First-principles data

## WPd12 (Im-3), (0 0 1)-oriented surface, thickness t = 7.3 Å
PBEsol results
γ_surf: 2.0 J/m^2

## CdAlSbSe (R3m), (11-20)-oriented surface, thickness t = 10.8 Å
r2SCAN results
γ_surf: 0.5 J/m^2

## La2SbSe (R-3m), (11-20) surface, 8.9 Å film
r2SCAN+SOC results
remark: doubtful: it includes the strain energy of another functional's geometry
γ_surf: 1.0 J/m^2

## LaCoN3 (C2/m), (0 1 0)-oriented surface, thickness t = 6.0 Å
PBEsol results
γ_surf: 0.8 J/m^2

## Nb4ZnSi (P4/mcc), (1 0 1)-oriented surface, thickness t = 3.9 Å
PET-OMAD-S (machine-learned potential) results
γ_surf: 2.3 J/m^2

## SrTcO3 (C2/m), (1 1 0)-oriented surface, thickness t = 10.4 Å
r2SCAN results
γ_surf: 0.9 J/m^2

## Au2Cu8Ge (C2/m), (1 0 0)-oriented surface, thickness t = 12.6 Å
HSE06 results
remark: doubtful: it includes the strain energy of another functional's geometry
γ_surf: 1.1 J/m^2

## CuInSn (P4_2/mmc), (1 0 1)-oriented surface, thickness t = 14.6 Å
MACE-MPA-0 (machine-learned potential) results
γ_surf: 0.5 J/m^2

## Hf4NbC2N3 (Cm), (0 1 0)-oriented surface, thickness t = 9.0 Å
HSE06 results
remark: doubtful: it includes the strain energy of another functional's geometry
γ_surf: 1.7 J/m^2

## Cs2RbNbOF5 (I4mm), (1 0 0)-oriented surface, thickness t = 6.6 Å
r2SCAN results
γ_surf: 0.3 J/m^2

## ScPt3Al2 (P6_3/mmc), (10-10)-oriented surface, thickness t = 3.7 Å
LDA results
remark: doubtful: it includes the strain energy of another functional's geometry
γ_surf: 2.3 J/m^2

## Au2GaTe3 (Cc), (010) surface, 6.6 Å film
PET-OMAD-S (machine-learned potential) results
γ_surf: 0.3 J/m^2

## CrAlF6 (R-3), (11-20)-oriented surface, thickness t = 5.0 Å
HSE06 results
γ_surf: 0.9 J/m^2

## L10 CoNi (P4/mmm), (110) surface, 8.6 Å film
EAM (force field) results
γ_surf: 2.8 J/m^2

## AgCuAl3 (I4mm), (1 1 0)-oriented surface, thickness t = 4.0 Å
r2SCAN results
γ_surf: 1.2 J/m^2

## BeSiSb2 (I-42d), (1 1 0)-oriented surface, thickness t = 6.1 Å
LDA results
remark: doubtful: it includes the strain energy of another functional's geometry
γ_surf: 1.0 J/m^2